* diamond (C), substitutional Os, charge -1, spin 1/2, about C3v symmetry, nucleus: C with 4 C at 1.49 to 1.56 Å, 2.7 Å from the atom with the most spin, mean of 3 alike: HSE ¹³C Fermi contact term a 16.1 MHz, axial component b of the carbon-13 hyperfine tensor (A∥ = a + 2b) 1.24 MHz, spin density integrated over the atom's Voronoi cell 0.022 electrons, s-projected spin magnetization within the atom's PAW sphere 0.002 electrons, p contribution to the site's PAW-sphere spin magnetisation 0.003 electrons